First-principles data

When an In atom (with a share of the trapped electrons; neighbours O at 2.09, 2.17, 2.18, 2.21 and 2.42 Å; nearest metal Ga at 2.80 Å; 2.01 Å from the defect) at an O vacancy (charge 0; the missing O was bonded to 2 In, 1 Ga and 1 Zn; nearest metals Ga at 1.7 Å, In at 2.0 Å, In at 2.2 Å, Zn at 2.2 Å and Zn at 3.1 Å) in amorphous oxide with a metal composition of In:Ga:Zn = 2:1:1 is calculated with HSE06 on r2SCAN geometries (remark: such values missed their lab check, which had only other elements; a learned potential made the glass; it may ionize in a larger cell), the ¹¹⁵In quadrupolar coupling constant C_Q is 136 MHz and the quadrupolar asymmetry parameter η_Q is 0.66.

When an In atom (bonded to 6 O at 2.08 to 2.33 Å) in indium gallium oxide (amorphous, 3 In per 1 Ga) (defect-free, quenched sample 2) is calculated with r²SCAN (remark: such values missed their lab check, which had only other elements; a learned potential made the glass), the ¹¹⁵In quadrupolar coupling constant C_Q is 304 MHz and the quadrupolar asymmetry parameter η_Q is 0.51.

When an In atom (bonded to 5 O; 2.92 Å from the defect) at interstitial H (charge -1; as a hydroxyl; nearest metals Ga at 2.6 Å, In at 2.9 Å, In at 3.0 Å, Ga at 3.8 Å and Zn at 3.8 Å) in reduced-density amorphous InGaZnO4 (ρ = 4.75 g cm⁻³) is calculated with r²SCAN (remark: such values missed their lab check, which had only other elements; a learned potential made the glass; metals trap two of the electrons, and in HSE06 such forms are almost never as stable as charge +1), the ¹¹⁵In quadrupolar coupling constant C_Q is 144 MHz and the quadrupolar asymmetry parameter η_Q is 0.55.

We ran r²SCAN on an In atom (bonded to 5 O; 3.67 Å from the defect) at an O vacancy (charge +2; the missing O was bonded to 1 Ga and 3 Zn; nearest metals Zn at 2.2 Å, Zn at 2.4 Å, Ga at 2.7 Å, Zn at 2.9 Å and In at 3.5 Å) in amorphous oxide with a metal composition of In:Ga:Zn = 1:2:1 (remark: such values missed their lab check, which had only other elements; a learned potential made the glass) and found that its ¹¹⁵In quadrupolar coupling constant C_Q is -134 MHz and its quadrupolar asymmetry parameter η_Q is 0.65.

When an In atom (bonded to 6 O; 2.57 Å from the defect) at an O vacancy holding two H (charge +2; as one H on metal and a hydroxyl; the missing O was bonded to 2 In and 1 Zn; nearest metals In at 2.0 Å, In at 2.1 Å, Zn at 2.3 Å, In at 3.2 Å and Zn at 3.3 Å) in amorphous oxide with a metal composition of In:Ga:Zn = 5:1:3 is calculated with r²SCAN (remark: such values missed their lab check, which had only other elements; a learned potential made the glass), the ¹¹⁵In quadrupolar coupling constant C_Q is -136 MHz and the quadrupolar asymmetry parameter η_Q is 0.82.

When an In atom (bonded to 5 O at 2.08 to 2.28 Å) (the higher in coupling of 2 such) in indium zinc oxide (amorphous, 5 In per 1 Zn) (defect-free, quenched sample 1) is calculated with LAK on r2SCAN geometries (remark: such values missed their lab check, which had only other elements; a learned potential made the glass), the ¹¹⁵In quadrupolar coupling constant C_Q is 220 MHz.

When an In atom (bonded to 5 O; 3.10 Å from the defect) at interstitial H (charge +1; as a hydroxyl; nearest metals Ga at 2.5 Å, Ga at 2.6 Å, In at 2.7 Å, In at 2.8 Å and In at 2.9 Å) in indium gallium oxide (amorphous, 2 In per 1 Ga) is calculated with HSE06 on r2SCAN geometries (remark: such values missed their lab check, which had only other elements; a learned potential made the glass), the ¹¹⁵In quadrupolar coupling constant C_Q is -311 MHz.

When an In atom (bonded to 6 O at 2.09 to 2.54 Å) in amorphous In2O3 (a-In2O3) (defect-free, quenched sample 2) is calculated with r²SCAN (remark: such values missed their lab check, which had only other elements; a learned potential made the glass), the ¹¹⁵In quadrupolar coupling constant C_Q is 188 MHz and the quadrupolar asymmetry parameter η_Q is 0.47.

We ran HSE06 on r2SCAN geometries on an In atom (with a share of the trapped electrons; neighbours O at 2.15, 2.17, 2.18, 2.22 and 2.29 Å; nearest metal In at 2.94 Å; 1.89 Å from the defect) at an O vacancy holding one H (charge -1; as H on metal; the missing O was bonded to 2 In and 2 Zn; nearest metals In at 1.6 Å, In at 1.9 Å, In at 2.5 Å, Zn at 2.5 Å and Zn at 2.8 Å) in amorphous oxide with a metal composition of In:Ga:Zn = 5:1:6 (remark: such values missed their lab check, which had only other elements; a learned potential made the glass; it may ionize in a larger cell; metals trap two of the electrons, and in HSE06 such forms are almost never as stable as charge +1; includes a lasting rearrangement of the glass) and found that its ¹¹⁵In quadrupolar coupling constant C_Q is 94 MHz and its quadrupolar asymmetry parameter η_Q is 0.66.

When an In atom (bonded to 5 O at 2.05 to 2.34 Å) in amorphous oxide with a metal composition of In:Ga:Zn = 4:1:1 (defect-free, quenched sample 3) is calculated with HSE06 on r2SCAN geometries (remark: such values missed their lab check, which had only other elements; a learned potential made the glass), the ¹¹⁵In quadrupolar coupling constant C_Q is 260 MHz.

We ran HSE06 on r2SCAN geometries on an In atom (bonded to 5 O at 2.07 to 2.25 Å) in amorphous oxide with a metal composition of In:Ga:Zn = 4:2:3 (defect-free, quenched sample 4) (remark: such values missed their lab check, which had only other elements; a learned potential made the glass; the sign means little, as η is near 1) and found that its ¹¹⁵In quadrupolar coupling constant C_Q is 109 MHz.

When an In atom (bonded to 6 O; 3.79 Å from the defect) at an O vacancy (charge 0; the missing O was bonded to 2 In and 1 Zn; nearest metals In at 1.6 Å, In at 2.3 Å, Ga at 2.8 Å, Zn at 2.9 Å and Ga at 3.4 Å) in amorphous oxide with a metal composition of In:Ga:Zn = 3:2:1 is calculated with r²SCAN (remark: such values missed their lab check, which had only other elements; a learned potential made the glass), the ¹¹⁵In quadrupolar coupling constant C_Q is -203 MHz and the quadrupolar asymmetry parameter η_Q is 0.54.

When an In atom (bonded to 6 O at 2.06 to 2.58 Å) in amorphous oxide with a metal composition of In:Ga:Zn = 3:1:2 (defect-free, quenched sample 7) is calculated with r2SCAN with semicore states (remark: such values missed their lab check, which had only other elements; a learned potential made the glass; the sign means little, as η is near 1), the ¹¹⁵In quadrupolar coupling constant C_Q is 316 MHz.

We ran LAK on r2SCAN geometries on an In atom (bonded to 6 O at 2.08 to 2.31 Å) in amorphous In-Ga-Zn oxide (In:Ga:Zn = 1:3:6) (defect-free, quenched sample 2) (remark: such values missed their lab check, which had only other elements; a learned potential made the glass) and found that its ¹¹⁵In quadrupolar coupling constant C_Q is 168 MHz.

When an In atom (bonded to 5 O at 2.12 to 2.15 Å) in indium zinc oxide (amorphous, 2 In per 1 Zn) (defect-free, quenched sample 2) is calculated with r2SCAN with semicore states (remark: such values missed their lab check, which had only other elements; a learned potential made the glass), the ¹¹⁵In quadrupolar coupling constant C_Q is -133 MHz.

When an In atom (with a share of the trapped electrons; neighbours O at 2.17, 2.20, 2.34 and 2.45 Å; nearest metal Zn at 2.68 Å; 2.53 Å from the defect) at interstitial H (charge -1; as a hydroxyl; nearest metals Zn at 2.5 Å, Zn at 2.5 Å, In at 2.5 Å, Zn at 2.6 Å and Zn at 2.8 Å) in indium zinc oxide (amorphous, 1 In per 2 Zn) is calculated with LAK on r2SCAN geometries (remark: such values missed their lab check, which had only other elements; a learned potential made the glass; metals trap two of the electrons, and in HSE06 such forms are almost never as stable as charge +1), the ¹¹⁵In quadrupolar coupling constant C_Q is -389 MHz and the quadrupolar asymmetry parameter η_Q is 0.27.